AlCl insertion into H3C-SiH3 by HSE06 (PySCF) -> ET − ES of the attacking species 269.79 kJ/mol